Calculated properties

formula & symmetry & case & method & remark & result \\
\hline
Ga$_{2}$Mg$_{2}$S$_{2}$Se$_{3}$ & P$\bar{3}$m1, #164 & - & DFT-LDA & - & hole mass (harmonic mean over directions) 0.467 m_e \\
AlHg$_{2}$LiSe$_{4}$ & I$\bar{4}$, #82 & +3% biaxial (110) strain at constant perpendicular cell length & r2SCAN meta-GGA & - & mean distance to the nearest neighbour 2.520 Å; shortest distance from Se to its first shell of neighbours 2.424 Å; longest distance from Se to its first shell of neighbours 2.750 Å \\
Os3As2 & P-3m1 & +1.5% shear strain between [0001] and [11-20] & PET-OMat-S (machine-learned potential) & - & energy relative to the unstrained cell 0.755 meV/atom; shear stress 1.020 GPa \\
GaZn$_{3}$La$_{4}$ & R$\bar{3}$m, #166 & - & HSEsol+SOC & - & volume 25.9 Å³/atom \\
Ta$_{2}$Ge & I4/mmm, #139 & - & HSEsol & without LO-TO splitting & highest zone-center phonon frequency 204 cm-1 \\
chalcopyrite BeSiN$_{2}$ & I$\bar{4}$2d, #122 & +1.5% (100) biaxial strain & PET-OMat-S (machine-learned potential) & - & energy relative to the unstrained cell 4.754 meV/atom; mean in-plane stress, positive in tension 5.891 GPa \\
BiCd$_{2}$MgClI$_{2}$ & Pm, #6 & - & r2SCAN meta-GGA & - & hole mass (harmonic mean over directions) 0.186 m_e \\
SiGeS2 & Cm & - & rVV10 & - & computed band gap 0.00 eV \\